DFT results

| Crystal | Functional | Transition-state Ru–H bond length for the bond being broken [Å] | abs(ν_imag) at the TS, rigid slab [cm^-1] | net adsorbate charge at the transition state from Bader analysis [e] | ZPE correction to the forward barrier [eV] |
|---|---|---|---|---|---|
| the reaction RuH2(PF3)2* → RuH(PF3)2* + H* on Ru(0001) | rev-vdW-DF2 | 2.55 | 348 | -0.37 | -0.06 |